Computed values

When the 180° domain wall on (010) in polar orthorhombic (Pca21) ZrO2 (with the tetragonal pattern kept and the polar layers in register, at +2% biaxial strain across the polar axis) is calculated with LDA on r2SCAN+rVV10 geometries (remark: not checked against measurements), the σ_DW is 298.5 mJ/m² and the areal energy barrier for the whole domain wall to move by one step, oxygen not leaving its cation tetrahedron is 19.5 mJ/m².